- La2Zn3Al6 (P-62m): r2SCAN number of electrons in occupied 3p states per Al atom 2.4, occupied Al 3p band center relative to the Fermi level -2.99 eV